Simulation summary

- beta-HfB2O5: G₀W₀@r2SCAN (with r2SCAN's spin-orbit coupling added) calculated least direct gap by G0W0 with spin-orbit coupling 7.29 eV, calculated excess of the least direct gap over the band gap by G0W0 with spin-orbit coupling 0.12 eV
- BeMgSi2C3 [P6_3/mmc, no. 194]: r2SCAN meta-GGA volume 10 Å³ per atom
- BiTlGe2O6 [P-1, no. 2]: HSE06 hybrid DFT calculated least direct gap 4.00 eV
- AgLiK2P2O7 [C222_1, no. 20]: r2SCAN meta-GGA formation energy -2.2 eV per atom